Computed values

According to RPBE//rev-vdW-DF2, SiH2I adsorbed on Si-terminated tetragonal WSi2(112) (remark: the same calculation in rev-vdW-DF2 missed its lab check; some starts fell apart, so it may be short-lived) has a reaction energy to form it from the gases SiH4, HI and H2 of -1.16 eV.
According to DFT-HSE06, a Sb_Al center in α-Al2O3 (charge -2, Sb relaxed off the site) has an on-site force constant of Sb along the softest direction of 16.9 eV/Å², an intermediate principal value of the onsite force-constant tensor Φii of the antimony atom of 27.6 eV/Å² and an on-site force constant of Sb along the stiffest direction of 27.6 eV/Å².
According to DFT-HSE06, a Pb_Zr center in monoclinic ZrO2 in P21/c, no. 14 (in its lowest form at each charge) (remark: it may have changed its form; not checked against measurements) has a formation enthalpy change of the defect in charge state -2 with -2% equibiaxial strain in the (001) plane, Fermi energy at the valence-band edge of 689 meV.
At the r2SCAN+rVV10 level, the reaction [C2F3O2]* + HfCp(NMe2)3 → NMe2* + [C2F3O2]Hf(C5H5)(NMe2)2 (HfCp(NMe2)3 = (cyclopentadienyl)tris(dimethylamido)hafnium) at a full inhibitor layer of CF3COOH (bound by CF3COOH + NH2* → C2O2F3* + NH3; 3.4 per nm²), less one molecule per cell, on non-crystalline Si3N4 with 4.3 surface NH2 and 4.3 surface NH per square nanometer (1.16 nm² cell) (remark: an unconfirmed saddle; one patch of a glass that a learned potential made; the slab has a lower form) shows a Bader atomic charge of the Si atom taking part in the reaction, at the transition state of 3.08 e, a Bader atomic charge of the O atom taking part in the reaction, at the transition state of -1.37 e, a Bader atomic charge of the Hf atom taking part in the reaction, at the transition state of 2.37 e and a Bader atomic charge of the N atom taking part in the reaction, at the transition state of -1.18 e.
According to r2SCAN+rVV10, EtSH adsorbed on TiN(111), with a full layer of NH in the places of the next N (coverage 1.08 per nm², intact) (remark: an idealized termination) has a Bader charge on the adsorbate (net, positive for electron loss) of -0.01 e and a work function shift upon adsorption of 0.32 eV.
At the DFT-HSE06 level, GaTa4Se8 in F-43m (r2SCAN structure) shows a ρλ at constant λ of 47.0 ×10⁻¹⁶ Ω m².
According to transition-state theory on optB88-vdW//r2SCAN+rVV10, (tert-butyl)(dimethylamino)dimethylsilane adsorbed on amorphous SiO2 surface bearing 4.1 OH groups per nm² (1.45 nm² cell, gas at 10 Pa) (remark: not checked against measurements; one patch of a glass that a learned potential made; the slab has a lower form) has a log10 θeq of the intact molecule at 250 °C, neglecting reactions of -3.7.
At the LAK ΔSCF on r2SCAN geometries level, an In atom (neighbours O at 2.06, 2.11, 2.12, 2.16 and 2.28 Å; nearest metal In at 3.09 Å) in amorphous 10:1:1 indium-gallium-zinc oxide (defect-free, quenched sample 1) (remark: not checked against measurements; a learned potential made the glass) shows an indium 3d core-level binding energy minus its mean value in the film without defects of 0.06 eV.
According to DFT-r2SCAN, the Σ17(530) symmetric tilt grain boundary with rotation axis [001] in bcc tantalum (remark: not checked against measurements) has a separation work with plain, relaxed crystal surfaces as the final state of 4.02 J/m^2 and a bulk cleavage energy on the grain boundary planes of 5.43 J/m^2.
At the rev-vdW-DF2 level, the band of the symmetric N-H stretch of weakly hydrogen-bonded NH2 bonded to Al (6 modes per cell) at the reacting site before the step N-H* + HfCl4 → N-HfCl3* + HCl on AlN(10-10) slab with a single H adsorbed on every top-layer N and a single NH2 on every top-layer Al (0.9 nm² cell) (remark: not checked against measurements) shows a surface-normal component of the infrared intensity per cell of 1.2 km/mol.
At the r2SCAN+rVV10//rev-vdW-DF2 level, Al(CH3CH(CH3)O)I2/Al3Ti(110) (Al-terminated) (remark: the same calculation in rev-vdW-DF2 missed its lab check on binding energies) shows a ΔG of adsorption at 200 °C and a pressure of 10 Pa, harmonic adsorbate model of -1.57 eV, a ΔG of adsorption at 300 °C and a pressure of 10 Pa, harmonic adsorbate model of -1.27 eV and a ΔG of adsorption at 400 °C and a pressure of 10 Pa, harmonic adsorbate model of -0.97 eV.
At the transition-state theory on r2SCAN+rVV10 level, tetrakis(ethylmethylamido)hafnium adsorbed on a full inhibitor layer of 3-hexyne (bound by hexyne → C6H9* + ½ H2; 3.2 per nm²) on clean Ru(0001) surface (1.57 nm² cell) (remark: not checked against measurements; with estimated vibrations) shows a decadic logarithm of the molecular desorption rate constant in s⁻¹ at 150 °C of 11.7.